Sb2SeTe2, sheet / DFT-PBEsol (remark: doubtful) / E_vac − E_VBM: 4.94 eV
AlGaIn4Se3Te3, 2D slab, +0.75% biaxial strain in its plane / rSCAN (remark: doubtful) / E_vac − E_VBM: 5.72 eV